First-principles data

According to transition-state theory on optB88-vdW//r²SCAN+rVV10, (cyclopentadienyl)tris(dimethylamido)hafnium adsorbed on a full inhibitor layer of bis(dimethylamino)dimethylsilane (bound by SiMe2(NMe2)2 + H* → SiC4H12N* + C2H7N; 2.1 per nm²) on amorphous SiO2 with 4.1 OH per 100 Å² of surface (1.45 nm² cell) (remark: not checked against measurements; one patch of a glass that a learned potential made; the slab has a lower form; with estimated vibrations) has an Arrhenius desorption activation energy of the intact molecule at 250 °C of 1.01 eV, a log10 of the molecular desorption rate constant in s⁻¹ at 150 °C of 7.1, a log10 of the molecular desorption rate constant in s⁻¹ at 250 °C of 9.4 and a log10 of the molecular desorption rate constant in s⁻¹ at 350 °C of 10.9.